Calculations on the adsorbed product of the step O-H* + O-Mg(C5H5)* → (O)2Mg* + CpH (earlier: MgCp2 binds at O-H and loses Cp as CpH) on hydroxylated (0001) surface of α-Al2O3 with a bridging OH density of 15.3 nm⁻² (adsorbate coverage of 0.73 per nm²) with r2SCAN on r2SCAN+rVV10 geometries (remark: the product may have lower forms) yield an adsorbate-induced VL shift vs. the surface before adsorption of 0.02 eV.